DFT results

We ran r²SCAN+rVV10 on cubic (B1) GaN with 6.25% Ca on the cation sublattice and 2.08% compensating vacancies on the N sublattice (0 GPa, Ga45Ca3N47 quasirandom supercell, single configuration) and found that its volume per cation site is 19.81 Å³.
We ran r²SCAN+rVV10 on polar orthorhombic (Pca21) Hf0.5Zr0.5O2 with uncompensated vacancies on 3.12% of the O sites ((001) film at 0% biaxial strain, one quasi-random Hf16Zr16O62 cell) and found that its volume per cation site is 33.35 Å³, its mean polar displacement of the anions from their fluorite sites is 0.306 Å and its mean in-plane stress (positive if tensile) is 0.0 GPa.
When wurtzite AlN co-doped with Ca (12.5% of cation sites) and Ti (12.5% of cation sites) (stress-free, one Al36Ca6Ti6N48 SQS, most favourable unconstrained ferroelectric reversal path identified in a cell of 48 f.u.) is calculated with r²SCAN+rVV10, the volume per cation site (at the transition state) is 22.93 Å³, the c/a ratio (at the transition state) is 1.568 and the calculated band gap (at the transition state) is 1.46 eV.
We ran r²SCAN+rVV10 on Al- and Ta-codoped o-Hf0.5Zr0.5O2 (Pca2₁), Al at 6.25% and Ta at 6.25% of the cation sublattice (0 GPa, one Hf14Zr14Al2Ta2O64 quasirandom supercell, spatially uniform +P to −P switching, tetragonal pathway) (remark: the tetragonal structure is distorted) and found that its volume per cation site (at the transition state) is 33.48 Å³ and its calculated band gap (at the transition state) is 4.29 eV.
We ran r²SCAN+rVV10 on rs-GaN with 33.3 cation% Y (0 GPa, Ga32Y16N48 quasirandom supercell, single configuration) and found that its volume per cation site is 23.67 Å³.
When HfO2 (polar orthorhombic Pca2₁) doped with Nd on 6.25% of the cation sublattice and charge-balanced by vacancies on 1.56% of O sites (no applied stress, one quasirandom Hf30Nd2O63 supercell, single-domain homogeneous reversal, Pbcm-mediated, O crossing from one side of the cation planes to the other) is calculated with r²SCAN+rVV10 (remark: 4f levels left out), the volume per cation site (at the transition state) is 33.00 Å³ and the calculated band gap (at the transition state) is 3.87 eV.
When tetragonal (P42/nmc) ZrO2 with Mg on 3.12% of the cation sites and W on 3.12% of the cation sites (stress-free, one quasi-random Zr30MgWO64 cell) is calculated with r²SCAN+rVV10, the volume per cation site is 33.68 Å³.
We ran r²SCAN+rVV10 on scandium-doped GaN, hexagonal BN-like polymorph with planarity enforced, 16.7% cation-site doping (epitaxial constraint: wurtzite-phase (0001), biaxial strain -3%, single quasirandom configuration, Ga40Sc8N48) and found that its volume per cation site is 24.47 Å³, its c/a ratio is 1.829 and its mean in-plane stress (positive if tensile) is -17.5 GPa.
We ran r²SCAN+rVV10 on rock salt-type AlN:Li,V (4.17% Li, 4.17% V, relative to all cations) (0 GPa, Al44Li2V2N48 quasirandom supercell, single configuration) and found that its volume per cation site is 16.55 Å³.
We ran r²SCAN+rVV10 on Ca:ZrO2 in the antipolar Pbca phase, 3.12 cation% Ca, with compensating V_O on 1.56% of O sites (lattice-matched to the polar phase's (111) plane under -3% biaxial strain, own minimum-energy orientation, cation disorder from a single Zr31CaO63 SQS) and found that its volume per cation site is 32.80 Å³ and its mean in-plane stress (positive if tensile) is -11.4 GPa.
We ran r²SCAN+rVV10 on t-phase Hf0.5Zr0.5O2 (P42/nmc) with 3.12% Sr (cation-site basis) and 1.56% compensating O vacancies (O-site basis) (lattice-matched to the polar phase's (111) plane under 0% biaxial strain, own minimum-energy orientation, cation disorder from a single Zr16Hf15SrO63 SQS) and found that its volume per cation site is 33.55 Å³ and its mean in-plane stress (positive if tensile) is -0.3 GPa.
When t-phase HfO2 (P42/nmc) with 6.25% Be (cation-site basis) and 3.12% compensating O vacancies (O-site basis) (0 GPa, Hf30Be2O62 quasirandom supercell, single configuration) is calculated with r²SCAN+rVV10 (remark: the tetragonal cell is distorted, and is tetragonal only on average), the volume per cation site is 32.83 Å³.
We ran r²SCAN+rVV10 on polar orthorhombic (Pca21) HfO2 with Gd on 3.12% of the cation sites and Nb on 3.12% of the cation sites (stress-free, one quasi-random Hf30GdNbO64 cell) and found that its volume per cation site is 33.27 Å³ and its mean polar displacement of the anions from their fluorite sites is 0.287 Å.
When Ga:Hf0.5Zr0.5O2 in the antipolar Pbca phase, 6.25 cation% Ga, with compensating V_O on 1.56% of O sites (lattice-matched to the polar phase's (111) plane under -2% biaxial strain, own minimum-energy orientation, cation disorder from a single Hf15Zr15Ga2O63 SQS) is calculated with r²SCAN+rVV10, the volume per cation site is 32.37 Å³ and the mean in-plane stress (positive if tensile) is -7.8 GPa.
When wurtzite AlN with Y on 50% of the cation sites (stress-free, one quasi-random Al24Y24N48 cell, uniform polarization reversal through the layered hexagonal structure) is calculated with r²SCAN+rVV10, the volume per cation site (at the transition state) is 26.91 Å³, the c/a ratio (at the transition state) is 1.291 and the calculated band gap (at the transition state) is 1.59 eV.
When wurtzite GaN with 33.3% Y on the cation sublattice ((0001) film, +2% biaxial strain, one Ga32Y16N48 SQS, lowest-barrier unconstrained switching path found, 48 f.u.) is calculated with r²SCAN+rVV10, the volume per cation site (at the transition state) is 27.29 Å³, the c/a ratio (at the transition state) is 1.514 and the calculated band gap (at the transition state) is 1.80 eV.
When wurtzite AlN co-doped with Mg (16.7% of cation sites) and Si (16.7% of cation sites) ((0001) film, -1% epitaxial strain, one Al32Mg8Si8N48 SQS supercell) is calculated with r²SCAN+rVV10, the volume per cation site is 20.66 Å³, the c/a ratio is 1.625, the mean internal parameter u is 0.3791 and the mean in-plane stress (positive if tensile) is -4.6 GPa.
We ran r²SCAN+rVV10 on antipolar o-HfO2 (Pbca) containing 6.25 cation% Ce in successively filled adjacent cation layers perpendicular to [010] of the polar phase (Hf30Ce2O64 supercell, cell shape and volume relaxed to zero stress) and found that its volume per cation site is 33.37 Å³.
We ran r²SCAN+rVV10 on t-phase Hf0.5Zr0.5O2 (P42/nmc) with 12.5% Sc (cation-site basis) and 3.12% compensating O vacancies (O-site basis) (lattice-matched to the polar phase's (001) plane under -2% biaxial strain, own minimum-energy orientation, cation disorder from a single Hf14Zr14Sc4O62 SQS) and found that its volume per cation site is 32.57 Å³ and its mean in-plane stress (positive if tensile) is -3.7 GPa.
We ran r²SCAN+rVV10 on wurtzite Al0.75Sc0.25N with 8.33% B on the cation sublattice (0 GPa, Al32Sc12B4N48 quasirandom supercell, single configuration) and found that its volume per cation site is 22.06 Å³, its c/a ratio is 1.546 and its mean internal parameter u is 0.3853.
When wurtzite AlN co-doped with Zn (8.33% of cation sites) and Si (8.33% of cation sites) ((0001) film, +3% epitaxial strain, one Al40Zn4Si4N48 SQS supercell) is calculated with r²SCAN+rVV10, the volume per cation site is 21.63 Å³, the c/a ratio is 1.533, the mean internal parameter u is 0.3890 and the mean in-plane stress (positive if tensile) is 12.5 GPa.
When the tetragonal polymorph of ZrO2 (P42/nmc) with tin replacing 3.12% of the host cations (0 GPa, Zr31SnO64 quasirandom supercell, single configuration) is calculated with r²SCAN+rVV10, the volume per cation site is 33.62 Å³.
We ran r²SCAN+rVV10 on GaN in the flat-layer P6_3/mmc-type hexagonal structure (planarity imposed), with Zn on 4.17% and Zr on 4.17% of cation sites (0 GPa, Ga44Zn2Zr2N48 quasirandom supercell, single configuration) and found that its volume per cation site is 22.53 Å³ and its c/a ratio is 1.417.
We ran r²SCAN+rVV10 on polar orthorhombic (Pca21) ZrO2 with Si on 3.12% of the cation sites and uncompensated vacancies on 1.56% of the O sites (stress-free, one quasi-random Zr31SiO63 cell, uniform polarization reversal with the polar and spacer layers swapping roles) and found that its volume per cation site (at the transition state) is 33.84 Å³ and its calculated band gap (at the transition state) is 1.55 eV.